Simulation summary

When a two-atom system of uncharged Ge and Pt in free space (lowest-lying state found, rV(r)/(Z_1Z_2) in atomic units) is calculated with scalar-relativistic r2SCAN (remark: not checked against measurements; lacks spin-orbit coupling, which matters here), the ratio of the interatomic potential to the unscreened nuclear Coulomb repulsion at 1.6 Å is 0.000242, the ratio of the interatomic potential to the unscreened nuclear Coulomb repulsion at 1.8 Å is -0.000110 and the ratio of the interatomic potential to the unscreened nuclear Coulomb repulsion at 2 Å is -0.000263.
When a two-atom system of uncharged Sc and Ga in free space (lowest-lying state found, rV(r)/(Z_1Z_2) in atomic units) is calculated with scalar-relativistic r2SCAN (remark: not checked against measurements), the ratio of the interatomic potential to the unscreened nuclear Coulomb repulsion at 0.2 Å is 0.253, the ratio of the interatomic potential to the unscreened nuclear Coulomb repulsion at 0.25 Å is 0.192, the ratio of the interatomic potential to the unscreened nuclear Coulomb repulsion at 0.3 Å is 0.149, the ratio of the interatomic potential to the unscreened nuclear Coulomb repulsion at 0.35 Å is 0.119, the ratio of the interatomic potential to the unscreened nuclear Coulomb repulsion at 0.4 Å is 0.0971 and the ratio of the interatomic potential to the unscreened nuclear Coulomb repulsion at 0.45 Å is 0.0789.
When a two-atom system of uncharged Ti and W in free space (lowest-lying state found, rV(r)/(Z_1Z_2) in atomic units) is calculated with scalar-relativistic r2SCAN (remark: not checked against measurements; r2SCAN's free Ti atom has a configuration that isn't the lowest in CCSD(T); lacks spin-orbit coupling, which matters here), the ratio of the interatomic potential to the unscreened nuclear Coulomb repulsion at 1.6 Å is 0.000104, the ratio of the interatomic potential to the unscreened nuclear Coulomb repulsion at 1.8 Å is -0.000142 and the ratio of the interatomic potential to the unscreened nuclear Coulomb repulsion at 2 Å is -0.000213.
We ran scalar-relativistic r2SCAN on a two-atom system of uncharged Xe and Pt in free space (lowest-lying state found, rV(r)/(Z_1Z_2) in atomic units) (remark: not checked against measurements) and found that its ratio of the interatomic potential to the unscreened nuclear Coulomb repulsion at 0.4 Å is 0.0587, its ratio of the interatomic potential to the unscreened nuclear Coulomb repulsion at 0.45 Å is 0.0461, its ratio of the interatomic potential to the unscreened nuclear Coulomb repulsion at 0.5 Å is 0.0371, its ratio of the interatomic potential to the unscreened nuclear Coulomb repulsion at 0.6 Å is 0.0249, its ratio of the interatomic potential to the unscreened nuclear Coulomb repulsion at 0.7 Å is 0.0168 and its ratio of the interatomic potential to the unscreened nuclear Coulomb repulsion at 0.8 Å is 0.0115.
When a two-atom system of uncharged Cr and Te in free space (lowest-lying state found, rV(r)/(Z_1Z_2) in atomic units) is calculated with scalar-relativistic r2SCAN (remark: not checked against measurements), the ratio of the interatomic potential to the unscreened nuclear Coulomb repulsion at 0.3 Å is 0.133, the ratio of the interatomic potential to the unscreened nuclear Coulomb repulsion at 0.35 Å is 0.105, the ratio of the interatomic potential to the unscreened nuclear Coulomb repulsion at 0.4 Å is 0.0841, the ratio of the interatomic potential to the unscreened nuclear Coulomb repulsion at 0.45 Å is 0.0686, the ratio of the interatomic potential to the unscreened nuclear Coulomb repulsion at 0.5 Å is 0.0559 and the ratio of the interatomic potential to the unscreened nuclear Coulomb repulsion at 0.6 Å is 0.0363.
When a two-atom system of uncharged Al and Kr in free space (lowest-lying state found, rV(r)/(Z_1Z_2) in atomic units) is calculated with scalar-relativistic r2SCAN (remark: not checked against measurements), the ratio of the interatomic potential to the unscreened nuclear Coulomb repulsion at 3 Å is 3.92e-05 and the ratio of the interatomic potential to the unscreened nuclear Coulomb repulsion at 3.25 Å is 8.51e-06.
When an isolated pair of neutral F and Sb atoms (lowest electronic state found, the interaction energy over the bare nuclei's repulsion) is calculated with scalar-relativistic r2SCAN (remark: not checked against measurements), the ratio of the interatomic potential to the unscreened nuclear Coulomb repulsion at 1.1 Å is 0.00722, the ratio of the interatomic potential to the unscreened nuclear Coulomb repulsion at 1.2 Å is 0.00432, the ratio of the interatomic potential to the unscreened nuclear Coulomb repulsion at 1.3 Å is 0.00233, the ratio of the interatomic potential to the unscreened nuclear Coulomb repulsion at 1.4 Å is 0.000976, the ratio of the interatomic potential to the unscreened nuclear Coulomb repulsion at 1.5 Å is 7.61e-05 and the ratio of the interatomic potential to the unscreened nuclear Coulomb repulsion at 1.6 Å is -0.000511.
When an isolated pair of neutral Fe and Bi atoms (lowest electronic state found, the interaction energy over the bare nuclei's repulsion) is calculated with scalar-relativistic r2SCAN (remark: not checked against measurements; lacks spin-orbit coupling, which matters here), the ratio of the interatomic potential to the unscreened nuclear Coulomb repulsion at 1.6 Å is 0.000727, the ratio of the interatomic potential to the unscreened nuclear Coulomb repulsion at 1.8 Å is 0.000270, the ratio of the interatomic potential to the unscreened nuclear Coulomb repulsion at 2 Å is 3.53e-05, the ratio of the interatomic potential to the unscreened nuclear Coulomb repulsion at 2.2 Å is -8.1e-05 and the ratio of the interatomic potential to the unscreened nuclear Coulomb repulsion at 2.4 Å is -0.000125.
We ran scalar-relativistic r2SCAN on an isolated pair of neutral Ti and Ta atoms (lowest electronic state found, the interaction energy over the bare nuclei's repulsion) (remark: not checked against measurements; r2SCAN's free Ti atom has a configuration that isn't the lowest in CCSD(T); lacks spin-orbit coupling, which matters here) and found that its ratio of the interatomic potential to the unscreened nuclear Coulomb repulsion at 1.6 Å is 0.000151, its ratio of the interatomic potential to the unscreened nuclear Coulomb repulsion at 1.8 Å is -0.000132 and its ratio of the interatomic potential to the unscreened nuclear Coulomb repulsion at 2 Å is -0.000219.
When a two-atom system of uncharged S and Mo in free space (lowest-lying state found, rV(r)/(Z_1Z_2) in atomic units) is calculated with scalar-relativistic r2SCAN (remark: not checked against measurements), the ratio of the interatomic potential to the unscreened nuclear Coulomb repulsion at 1.8 Å is -0.000336 and the ratio of the interatomic potential to the unscreened nuclear Coulomb repulsion at 2 Å is -0.000743.
We ran scalar-relativistic r2SCAN on a two-atom system of uncharged He and Pb in free space (lowest-lying state found, rV(r)/(Z_1Z_2) in atomic units) (remark: not checked against measurements) and found that its ratio of the interatomic potential to the unscreened nuclear Coulomb repulsion at 0.1 Å is 0.421, its ratio of the interatomic potential to the unscreened nuclear Coulomb repulsion at 0.125 Å is 0.358, its ratio of the interatomic potential to the unscreened nuclear Coulomb repulsion at 0.15 Å is 0.305, its ratio of the interatomic potential to the unscreened nuclear Coulomb repulsion at 0.2 Å is 0.227, its ratio of the interatomic potential to the unscreened nuclear Coulomb repulsion at 0.25 Å is 0.176 and its ratio of the interatomic potential to the unscreened nuclear Coulomb repulsion at 0.3 Å is 0.140.
We ran scalar-relativistic r2SCAN on a two-atom system of uncharged Si and K in free space (lowest-lying state found, rV(r)/(Z_1Z_2) in atomic units) (remark: not checked against measurements) and found that its ratio of the interatomic potential to the unscreened nuclear Coulomb repulsion at 1 Å is 0.0215, its ratio of the interatomic potential to the unscreened nuclear Coulomb repulsion at 1.1 Å is 0.0156, its ratio of the interatomic potential to the unscreened nuclear Coulomb repulsion at 1.2 Å is 0.0113, its ratio of the interatomic potential to the unscreened nuclear Coulomb repulsion at 1.3 Å is 0.00814, its ratio of the interatomic potential to the unscreened nuclear Coulomb repulsion at 1.4 Å is 0.00593 and its ratio of the interatomic potential to the unscreened nuclear Coulomb repulsion at 1.5 Å is 0.00436.
We ran scalar-relativistic r2SCAN on an isolated pair of neutral Ne and I atoms (lowest electronic state found, the interaction energy over the bare nuclei's repulsion) (remark: not checked against measurements) and found that its ratio of the interatomic potential to the unscreened nuclear Coulomb repulsion at 1.1 Å is 0.00832, its ratio of the interatomic potential to the unscreened nuclear Coulomb repulsion at 1.2 Å is 0.00589, its ratio of the interatomic potential to the unscreened nuclear Coulomb repulsion at 1.3 Å is 0.00425, its ratio of the interatomic potential to the unscreened nuclear Coulomb repulsion at 1.4 Å is 0.00313, its ratio of the interatomic potential to the unscreened nuclear Coulomb repulsion at 1.5 Å is 0.00234 and its ratio of the interatomic potential to the unscreened nuclear Coulomb repulsion at 1.6 Å is 0.00176.
We ran scalar-relativistic r2SCAN on a two-atom system of uncharged Sc and Os in free space (lowest-lying state found, rV(r)/(Z_1Z_2) in atomic units) (remark: not checked against measurements; lacks spin-orbit coupling, which matters here) and found that its ratio of the interatomic potential to the unscreened nuclear Coulomb repulsion at 1 Å is 0.00565, its ratio of the interatomic potential to the unscreened nuclear Coulomb repulsion at 1.1 Å is 0.00368, its ratio of the interatomic potential to the unscreened nuclear Coulomb repulsion at 1.2 Å is 0.00232, its ratio of the interatomic potential to the unscreened nuclear Coulomb repulsion at 1.3 Å is 0.00137, its ratio of the interatomic potential to the unscreened nuclear Coulomb repulsion at 1.4 Å is 0.000715 and its ratio of the interatomic potential to the unscreened nuclear Coulomb repulsion at 1.5 Å is 0.000283.
We ran scalar-relativistic r2SCAN on a two-atom system of uncharged K and Sb in free space (lowest-lying state found, rV(r)/(Z_1Z_2) in atomic units) (remark: not checked against measurements) and found that its ratio of the interatomic potential to the unscreened nuclear Coulomb repulsion at 1.2 Å is 0.00686, its ratio of the interatomic potential to the unscreened nuclear Coulomb repulsion at 1.3 Å is 0.00510, its ratio of the interatomic potential to the unscreened nuclear Coulomb repulsion at 1.4 Å is 0.00376, its ratio of the interatomic potential to the unscreened nuclear Coulomb repulsion at 1.5 Å is 0.00277, its ratio of the interatomic potential to the unscreened nuclear Coulomb repulsion at 1.6 Å is 0.00204 and its ratio of the interatomic potential to the unscreened nuclear Coulomb repulsion at 1.8 Å is 0.00112.
When a two-atom system of uncharged F and S in free space (lowest-lying state found, rV(r)/(Z_1Z_2) in atomic units) is calculated with scalar-relativistic r2SCAN (remark: not checked against measurements), the ratio of the interatomic potential to the unscreened nuclear Coulomb repulsion at 1.4 Å is -0.00191.
We ran scalar-relativistic r2SCAN on a two-atom system of uncharged H and Fe in free space (lowest-lying state found, rV(r)/(Z_1Z_2) in atomic units) (remark: not checked against measurements) and found that its ratio of the interatomic potential to the unscreened nuclear Coulomb repulsion at 0.6 Å is 0.0537, its ratio of the interatomic potential to the unscreened nuclear Coulomb repulsion at 0.7 Å is 0.0351, its ratio of the interatomic potential to the unscreened nuclear Coulomb repulsion at 0.8 Å is 0.0222, its ratio of the interatomic potential to the unscreened nuclear Coulomb repulsion at 0.9 Å is 0.0127, its ratio of the interatomic potential to the unscreened nuclear Coulomb repulsion at 1 Å is 0.00556 and its ratio of the interatomic potential to the unscreened nuclear Coulomb repulsion at 1.1 Å is 0.000304.
When a two-atom system of uncharged H and Pd in free space (lowest-lying state found, rV(r)/(Z_1Z_2) in atomic units) is calculated with scalar-relativistic r2SCAN (remark: not checked against measurements), the ratio of the interatomic potential to the unscreened nuclear Coulomb repulsion at 1.2 Å is -0.00230 and the ratio of the interatomic potential to the unscreened nuclear Coulomb repulsion at 1.3 Å is -0.00425.
When a two-atom system of uncharged Ti and Se in free space (lowest-lying state found, rV(r)/(Z_1Z_2) in atomic units) is calculated with scalar-relativistic r2SCAN (remark: not checked against measurements; r2SCAN's free Ti atom has a configuration that isn't the lowest in CCSD(T)), the ratio of the interatomic potential to the unscreened nuclear Coulomb repulsion at 0.9 Å is 0.0148, the ratio of the interatomic potential to the unscreened nuclear Coulomb repulsion at 1 Å is 0.0105, the ratio of the interatomic potential to the unscreened nuclear Coulomb repulsion at 1.1 Å is 0.00734, the ratio of the interatomic potential to the unscreened nuclear Coulomb repulsion at 1.2 Å is 0.00510, the ratio of the interatomic potential to the unscreened nuclear Coulomb repulsion at 1.3 Å is 0.00354 and the ratio of the interatomic potential to the unscreened nuclear Coulomb repulsion at 1.4 Å is 0.00235.
We ran scalar-relativistic r2SCAN on an isolated pair of neutral Cd and Sn atoms (lowest electronic state found, the interaction energy over the bare nuclei's repulsion) (remark: not checked against measurements) and found that its ratio of the interatomic potential to the unscreened nuclear Coulomb repulsion at 2.4 Å is -2.38e-05 and its ratio of the interatomic potential to the unscreened nuclear Coulomb repulsion at 2.6 Å is -5.36e-05.
When a two-atom system of uncharged Sr and Pd in free space (lowest-lying state found, rV(r)/(Z_1Z_2) in atomic units) is calculated with scalar-relativistic r2SCAN (remark: not checked against measurements), the ratio of the interatomic potential to the unscreened nuclear Coulomb repulsion at 2.2 Å is -0.000211.
When an isolated pair of neutral Co and Cd atoms (lowest electronic state found, the interaction energy over the bare nuclei's repulsion) is calculated with scalar-relativistic r2SCAN (remark: not checked against measurements; r2SCAN's free Co atom has a configuration that isn't the lowest in CCSD(T)), the ratio of the interatomic potential to the unscreened nuclear Coulomb repulsion at 1 Å is 0.00773, the ratio of the interatomic potential to the unscreened nuclear Coulomb repulsion at 1.1 Å is 0.00552, the ratio of the interatomic potential to the unscreened nuclear Coulomb repulsion at 1.2 Å is 0.00391, the ratio of the interatomic potential to the unscreened nuclear Coulomb repulsion at 1.3 Å is 0.00275, the ratio of the interatomic potential to the unscreened nuclear Coulomb repulsion at 1.4 Å is 0.00194 and the ratio of the interatomic potential to the unscreened nuclear Coulomb repulsion at 1.5 Å is 0.00134.
When a two-atom system of uncharged Rh and Cd in free space (lowest-lying state found, rV(r)/(Z_1Z_2) in atomic units) is calculated with scalar-relativistic r2SCAN (remark: not checked against measurements), the ratio of the interatomic potential to the unscreened nuclear Coulomb repulsion at 0.8 Å is 0.0152, the ratio of the interatomic potential to the unscreened nuclear Coulomb repulsion at 0.9 Å is 0.0104, the ratio of the interatomic potential to the unscreened nuclear Coulomb repulsion at 1 Å is 0.00741, the ratio of the interatomic potential to the unscreened nuclear Coulomb repulsion at 1.1 Å is 0.00530, the ratio of the interatomic potential to the unscreened nuclear Coulomb repulsion at 1.2 Å is 0.00378 and the ratio of the interatomic potential to the unscreened nuclear Coulomb repulsion at 1.3 Å is 0.00267.
We ran scalar-relativistic r2SCAN on an isolated pair of neutral C and Rh atoms (lowest electronic state found, the interaction energy over the bare nuclei's repulsion) (remark: not checked against measurements) and found that its ratio of the interatomic potential to the unscreened nuclear Coulomb repulsion at 0.15 Å is 0.343, its ratio of the interatomic potential to the unscreened nuclear Coulomb repulsion at 0.2 Å is 0.270, its ratio of the interatomic potential to the unscreened nuclear Coulomb repulsion at 0.25 Å is 0.213, its ratio of the interatomic potential to the unscreened nuclear Coulomb repulsion at 0.3 Å is 0.168, its ratio of the interatomic potential to the unscreened nuclear Coulomb repulsion at 0.35 Å is 0.133 and its ratio of the interatomic potential to the unscreened nuclear Coulomb repulsion at 0.4 Å is 0.107.